rev-vdW-DF2 run on adsorbed CH3C(C)CH2 on Ru(10-11) (remark: this method missed its lab check) finished: formation energy (reference species: CH4(g), H2(g)) = 2.23 eV
rev-vdW-DF2 run on bare Cu2O(111), ordered monolayer of the thiol C6H6S (R-SH → RS* + H*, R = phenyl, H* on a surface anion), 4.84 molecules per nm², 3 per cell (remark: this kind of calculation missed its lab check; such changes were mostly too negative; a non-stoichiometric surface may be more stable; the molecules pull a cation off the surface, and may etch it) finished: surface-dipole contribution to the work function change on coating (vacuum-level step, no band bending) = -1.45 eV